First-principles data

a-InGaZnO₄ (cooling rate 270 K/ps), O atom (bonded to 1 In, 1 Ga and 1 Zn; 3.82 Å from the defect) at an O vacancy (charge +2; the missing O was bonded to 1 In, 1 Ga and 2 Zn; nearest metals In at 2.2 Å, Ga at 2.4 Å, Zn at 2.4 Å, Zn at 2.5 Å and In at 3.6 Å) | r2SCAN (remark: not checked against measurements; a learned potential made the glass; without the cell's charged background, about 0.2 eV higher per unit of positive charge; with the core hole its sign may differ) | initial-state O 1s binding-energy shift (relative to its element's mean in the defect-free film): -0.47 eV | initial-state O 1s binding-energy shift (relative to the same atom without the defect): -0.03 eV